DFT-PBEsol run on Ni5Co4Fe3 (space group P2/m), neutral Ni-site vacancy (site 1 of 3), 24-atom supercell finished: density of states within about 0.4 eV of the Fermi level = 0.931 states/eV per atom, spin polarisation near the Fermi level = -44.56 %, net spin moment of the cell = 34.57 μB, largest spin moment on one atom = 2.783 μB
DFT (LDA) run on (001) Pb6MgS7 surface (space group C2/m), 9.1 Å thick layer finished: electron affinity = 3.71 eV
PET-MAD-S 1.6 (machine-learned potential) run on HfZrCSb (space group P63mc), neutral C interstitial, 32-atom cell, from the pure elements finished: formation energy = 1.94 eV
PET-MAD-S 1.6 (machine-learned potential) run on Ag3Pt2 (space group R-3m) finished: elastic constant C44 = 23.29 GPa, Poisson's ratio (Hill average) = 0.354, longitudinal speed of sound in a polycrystal = 3.742 km/s, transverse speed of sound in a polycrystal = 1.780 km/s, elastic Debye temperature = 234.9 K